First-principles data

When an O atom (bonded to 3 Al at 1.71 to 1.95 Å; 2.1 Å from the defect's centre; 0.9 Å into the amorphous Al2O3 from the interface) at an O vacancy (charge +2; 1.9 Å into the amorphous Al2O3 from the interface) in a stack of amorphous Al2O3 on (-201) β-Ga2O3 is calculated with r2SCAN ΔSCF on HSE06 geometries (remark: atoms' shifts narrowly missed their lab check; one small model of the interface; the glass has partly ordered), the core-level O 1s binding-energy shift (relative to the same atom without the defect) is 1.18 eV.
We ran DFT-r2SCAN on Cl on Te's site in zinc-blende CdTe (F-43m) (in its lowest form at each charge) (remark: not checked against measurements) and found that its relaxation volume (charge +1, Fermi level at the valence band top) is -1.9 Å³, its relaxation volume (charge +1, Fermi level at the conduction band bottom) is 10.9 Å³, its slope of the formation energy with tensile biaxial strain in the (001) plane (charge +1, Fermi level at the valence band top) is 3 meV/% and its slope of the formation energy with tensile strain under uniaxial stress along [110] (charge +1, Fermi level at the valence band top) is 2 meV/%.
We ran HSE06 on r2SCAN geometries on an O atom (bonded to 4 Zn; 3.06 Å from the defect) at an O vacancy holding one H (charge +1; as H on metal; the missing O was bonded to 1 Ga and 3 Zn; nearest metals Zn at 1.8 Å, Zn at 2.0 Å, Zn at 2.3 Å, Ga at 2.9 Å and Zn at 3.4 Å) in amorphous indium gallium zinc oxide with an atomic ratio of In:Ga:Zn = 2:1:3 (remark: such values missed their lab check; a learned potential made the glass) and found that its quadrupole coupling C_Q of ¹⁷O is -2.87 MHz.
We ran ωB97M-V/C-PCM//B3LYP-D4 on the aqueous cleavage of the Ge-Ge bond of Ge(OH)3-GeH3 (a cluster model of germanium) by HF2⁻ with NH4⁺ (3 further explicit waters, etchant at 1 mol/L, its parts already together, associative path) (remark: this method missed its lab check; the change with temperature is unreliable; ωB97M-V's barriers for Ge and SiGe are far above those from measured etch rates) and found that its log10 of the Eyring rate per bond in s⁻¹ (80 °C, 1 mol/L of preassociated etchant) is -9.3.
We ran DFT-HSE06 on Hg_Ga in monoclinic gallia (charge 0, spin 1/2, on the Ga site with 6 O at a mean 2.00 Å, about C1 symmetry, nucleus: Ga with 4 O at 1.83 to 1.85 Å, 3.32 Å from the atom with the most spin) (remark: the isotropic part lacks core polarization) and found that its isotropic ⁶⁹Ga hyperfine coupling a is -28.3 MHz and its axial ⁶⁹Ga hyperfine coupling b (A∥ = a + 2b) is 1.54 MHz.
When a C atom (bonded to O and Mo; C-O 1.15 Å, C-Mo 1.98 Å; one of 3 alike) of intact adsorbed Mo(CO)6 on clean (0001) surface of β-Si3N4 (areal coverage of 0.67 per square nanometer) is calculated with r2SCAN ΔSCF on r2SCAN+rVV10 geometries (remark: not checked against measurements; the surface is metastable, as it has a lower form; at best metastable, as a reacted form is lower), the core-level C 1s binding-energy shift (relative to C bonded to O and Mo in gaseous hexacarbonylmolybdenum) is -0.97 eV, the initial-state part of the C 1s shift (relative to C bonded to O and Mo in gaseous hexacarbonylmolybdenum) is 0.30 eV and the final-state (screening) part of the C 1s shift (relative to C bonded to O and Mo in gaseous hexacarbonylmolybdenum) is -1.27 eV.
When an O vacancy near the interface between monoclinic HfO2(001) and amorphous SiO2, HfO2 on top (5.9 Å into the monoclinic HfO2 from interface 2, total charge +1, reaction: H in the O vacancy → the vacancy + H on a nearby anion) is calculated with HISS (remark: one path at one site in one model; the end is hardly a minimum; the products have a lower arrangement; not checked against measurements), the reverse barrier is 0.03 eV and the reaction energy (final less initial state) is 3.36 eV.
We ran rev-vdW-DF2 on SiH3SiHSiH3 adsorbed on Co/Si-terminated CoSi(100) precovered with 0.6 iPr-dad per nm² (1.56 nm² cell, iPr-dad: 1,4-diisopropyl-1,4-diazabutadiene) (remark: this method missed its lab check on clean surfaces; the clean surface's cell may differ in width) and found that its change in adsorption energy from the clean surface (positive if weaker) is -0.13 eV.
We ran r2SCAN+rVV10 on a surface In atom (bonded to 3 P, and to O of the adsorbate; 0.5 Å below the adsorbate-free surface's top heavy atom) beside intact adsorbed HCOOH on pristine InP(110) (areal coverage of 0.68 per square nanometer) and found that its shortest bond length In-P is 2.53 Å, its longest bond length In-P is 2.54 Å and its bond length In-O (to the adsorbate) is 2.29 Å.
When diffusion of the pair of substitutional As and a vacancy on Si sites along the (101) twin boundary in MnP-type NiSi is calculated with DFT-PBEsol (remark: not checked against measurements), the migration barrier (along [010]) is 1.23 eV, the migration barrier (along [-101]) is 1.51 eV, the migration barrier in the easiest direction minus the bulk's is -0.35 eV and the migration barrier in the easiest direction minus the bulk's, plus the segregation energy is -0.34 eV.
When O vacancy in amorphous In–Si–Zn–O with a cation ratio In:Si:Zn of 3:1:2 is calculated with DD-PBE0 (remark: a learned potential made the glass; leaves out levels buried in the valence band; some of its traps are shallow in r2SCAN, and may ionise in a larger cell), the standard deviation over sites of the filled Kohn-Sham defect level (charge 0) is 0.40 eV.
When the reaction Ti(N(CH3)2)3(Cp)* + H* → Ti(N(CH3)2)2(Cp)* + HN(CH3)2* on Si/Ti-terminated C54-TiSi2(131) (axes a < b < c) is calculated with harmonic transition-state theory on rev-vdW-DF2 (remark: this method missed its lab check on barriers; only an estimate, as no saddle converged), the log10 of the backward rate constant in s⁻¹ (300 °C, per site at unit coverages) is -13.9.
When the complex of substitutional Cl_Ni with off-centre O_Ni in NiAl (nickel monoaluminide) (Pm-3m, cubic) (CsCl-type structure, 108-site supercell) is calculated with PBEsol on rescaled r2SCAN geometries (remark: not checked against measurements; may include binding to the vacancy beside O; the two sharing one site, which wasn't tried, may be lower; the interaction reaches far, so further shells and periodic images may matter; only an order of magnitude, with no vibrational entropy), the log10 of the equilibrium pairing constant (the pairs' concentration over the product of the lone atoms', all per host atom, in dilute solution at 100 °C) is 7.5 and the log10 of the equilibrium pairing constant (the pairs' concentration over the product of the lone atoms', all per host atom, in dilute solution at 400 °C) is 4.6.
When Rh_Mg in periclase (magnesia) (charge +2, spin 1/2, about D4h symmetry, nucleus: O with 6 Mg at 2.05 to 2.13 Å, 4.68 Å from the atom with the most spin, mean of 8 alike) is calculated with DFT-HSE06, the isotropic ¹⁷O hyperfine coupling a is -0.25 MHz, the axial ¹⁷O hyperfine coupling b (A∥ = a + 2b) is -0.39 MHz, the quadrupole coupling eQVzz/h of ¹⁷O is -0.30 MHz, the field-gradient asymmetry η is 0.54, the net spin on the atom (in its Voronoi cell) is 0.002 electrons and the net p spin on the atom (in its PAW sphere) is 0.001 electrons.
We ran DFT-HSE06 on Mn on La's site in hexagonal La2O3 (P-3m1) (charge 0, spin 2, about C1 symmetry, nucleus: La with 7 O at 2.36 to 2.75 Å, 4.03 Å from the atom with the most spin, mean of 2 alike) (remark: hardly checked against measurements for such a metal; the isotropic part lacks core polarization) and found that its principal ¹³⁹La hyperfine value (smallest in size) is 1.90 MHz, its principal ¹³⁹La hyperfine value (middle in size) is 2.20 MHz and its principal ¹³⁹La hyperfine value (largest in size) is 3.32 MHz.
When an O atom (neighbours Zn at 2.04 Å (which has 5 O), In at 2.10 Å (5 O), In at 2.18 Å (5 O), In at 2.28 Å (5 O); 2.36 Å from the defect) at an O vacancy (charge +2; the missing O was bonded to 4 In; nearest metals In at 2.3 Å, In at 2.4 Å, In at 2.5 Å, In at 2.6 Å and Ga at 3.5 Å) in amorphous indium gallium zinc oxide with an atomic ratio of In:Ga:Zn = 3:1:2 (1 eV line broadening, absolute energy scale set by the measured peak of ZnO) is calculated with r2SCAN with half a core hole (remark: such values missed their lab check; a learned potential made the glass), the onset of the O K-edge absorption (where the cross-section reaches 0.25 Mb) is 531.22 eV, the centroid of the O K-edge absorption (over 528 to 548 eV) is 538.52 eV, the peak energy of the O K-edge absorption (1st of 5 peaks) is 532.8 eV, the peak energy of the O K-edge absorption (2nd of 5 peaks) is 535.8 eV, the peak energy of the O K-edge absorption (3rd of 5 peaks) is 538.7 eV and the peak energy of the O K-edge absorption (4th of 5 peaks) is 542.1 eV.